Computed values

[PBEsol] S1 Te1 W1, point defect Sb_Te in a sheet, 1 in 12 (remark: doubtful): work function = 4.92 eV
[r2SCAN+rVV10] ordered In₀.₅Ga₀.₅As₀.₃₇₅Sb₀.₆₂₅ (space group P1, #1), neutral point defect V_Ga (site 2 of 4), 32-atom cell: computed gap between filled and empty levels = 0.000 eV
[r²SCAN] ruthenium diboride (space group Pmmn, #59): density of states within about 0.4 eV of the Fermi level = 0.227 states/eV per atom
[MS-PBEl] Li8 N2 Te1 (space group I4₁md, #109), point defect P_N, 1 in 8: computed widest gap near the Fermi level = 2.420 eV, computed gap between filled and empty levels = 2.420 eV
[r²SCAN] Hg2Zn3Se5 (space group Imm2), (100) surface, 6.2 Å film: ionization energy = 5.78 eV
[r2SCAN+SOC] ordered UMo₀.₅W₀.₅N₄ (space group I4/mmm, #139): volume = 10.9 Å³ per atom
[PBEsol] La1 Pd4 Sn6, slab model of the (001) surface, about 10 Å thick (on the ordered crystal's own axes): work function = 4.43 eV
[SevenNet-0 (machine-learned potential)] Fe4 Li1 P4 U1 (space group Cmmm, #65): transverse speed of sound in a polycrystal = 2.601 km/s, elastic Debye temperature = 369.0 K
[vdW-DF] Nb3 Pt2 V3 (101̄0) (space group R32, #155), 8.1 Å film (remark: doubtful: it includes the strain energy of another functional's geometry): surface energy = 2.46 J/m²
[HSE06] LiAlTe2 (space group I-42d): computed band gap = 3.13 eV
[BEEF-vdW] Co4 Fe4 Ni4 Pd3 Pt1 (space group C2/m, #12) (remark: doubtful: it includes the strain energy of another functional's geometry): formation energy = 0.03 eV per atom
[PBEsol] Hf2Ta2CN3 (space group P-3m1), (11-20) surface, 6.1 Å film: work function = 4.17 eV